Calculated properties

crystal	symmetry	functional	calculated E_g [eV]
VCrLiTe₃	#36	r2SCAN+rVV10	0.00
Hg₂TlSbTe₄	#164	DFT-HSE06	0.52
Na2CuF4	I4/mmm	DFT-HSE06	1.65
CmBO₃	#11	r2SCAN+rVV10	3.70